DFT results

Q: What does DFT (LDA) give for the (010) face of orthorhombic InI (indium iodide) (Cmcm) (18.6 Å slab)?
A: The EA is 3.64 eV.

Task: estimate the PBE+D3(BJ) result for an atomically thin sheet of monoclinic InGa<sub>5</sub>Te<sub>6</sub> (indium gallium telluride) (Cm) (1-layer slab).
Answer: EA 3.81 eV

Q: What does DFT-PBE give for the (11-20) surface of MgZnO2 (R3m) (6.5 Å film)?
A: The EA is 3.49 eV.

Q: What does DFT-PBEsol give for the (110) face of orthorhombic Ge<sub>2</sub>Si<sub>2</sub>TiW (F222) (4.1 Å slab)?
A: The EA is 4.33 eV.

Q: What does HSE06@PBE give for the (100) face of orthorhombic ordered Al<sub>0.5</sub>Ga<sub>0.5</sub>N (Pca2<sub>1</sub>) (5.5 Å slab)?
A: The EA is 3.15 eV.

Task: estimate the DFT-PBE result for the (11-20) face of rhombohedral CaF<sub>2</sub>HfO<sub>2</sub> (R3m) (3.7 Å slab).
Answer: EA 1.41 eV

Q: What does DFT (LDA) give for an atomically thin sheet of rhombohedral CrBr<sub>3</sub> (chromium bromide) (R-3) (1-layer slab)?
A: The EA is 5.06 eV.

Q: What does DFT-PBEsol give for the (11-20) surface of AlB2P2As (P3m1) (8.3 Å film)?
A: The EA is 4.72 eV.